Computed values

clean (100)-oriented TiN surface, F atom (bonded to Si, and to Ti of the surface; one of 2 alike) of intact adsorbed SiF2, adsorbed at a surface density of 0.86 × 10¹⁴ per cm² by PBEsol ΔSCF on r²SCAN+rVV10 geometries (remark: not checked against measurements) -> ΔBE(F 1s) vs. F bonded to Si in SiF2(g) (adsorbate-free surface work function Φ added) -4.24 eV
clean m-HfO2(001), F atom (in F4Mo; bonded to Mo, and to 2 Hf of the surface) of reacted MoF6 (split into F4Mo (on Hf and O) and 2 × F (on Hf)), adsorbed at a surface density of 0.95 × 10¹⁴ per cm² by PBEsol ΔSCF on r²SCAN+rVV10 geometries (remark: not checked against measurements; the surface is metastable, as it has a lower form; other products may be lower) -> F 1s BE shift (reference: F attached to Mo in MoF6 vapor) -1.62 eV
Ru(0001), with a quarter layer of O in hcp hollows (2×2), F atom (bonded to C, and to Ru of the surface) of intact adsorbed CF2, coverage 0.99 per nm² by PBEsol ΔSCF on r²SCAN+rVV10 geometries (remark: not checked against measurements; at best metastable, as a reacted form is lower) -> ΔBE(F 1s) vs. F bonded to C in CF2(g) (adsorbate-free surface work function Φ added) -4.77 eV
hydroxylated anatase TiO2(001) at a terminal OH coverage of 4.7 nm⁻², F atom (in F3Ti; bonded to Ti; one of 3 alike) of the adsorbed product of the step O-H* + TiF4 → O-TiF3* + HF, adsorbed at a surface density of 0.78 × 10¹⁴ per cm² by PBEsol ΔSCF on r²SCAN+rVV10 geometries (remark: not checked against measurements; the real surface's full reconstruction is left out; the product may have lower forms) -> F 1s BE shift (reference: F attached to Ti in TiF4 vapor) -2.79 eV